{"compound": "Bi2MoO6", "space_group": "I-42m, No. 121", "method": "r2SCAN+U", "formation energy per atom [eV per atom]": -1.60}
{"compound": "ZrSiTe", "space_group": "P4/nmm", "method": "r2SCAN+D4", "formation energy per atom [eV per atom]": -0.91}
{"compound": "trigonal Y2O2S", "method": "r2SCAN", "formation energy per atom [eV per atom]": -3.52}
{"compound": "Ti2Be2C3", "space_group": "R-3m, No. 166", "method": "r2SCAN", "formation energy per atom [eV per atom]": -0.68}
{"compound": "Tm2Ni4ZnIn", "space_group": "Pmm2, No. 25", "method": "PBEsol", "formation energy per atom [eV per atom]": -0.47}
{"compound": "BaBe3O4H", "space_group": "Pmn2_1, No. 31", "method": "r2SCAN", "formation energy per atom [eV per atom]": -2.59}
{"compound": "B1 ThC", "method": "r2SCAN+rVV10", "formation energy per atom [eV per atom]": -0.43, "expt.": "formation enthalpy -125 kJ/mol (NaCl type)"}
{"compound": "CsBaInTe3", "space_group": "P2_1/m, No. 11", "method": "LDA", "formation energy per atom [eV per atom]": -0.98}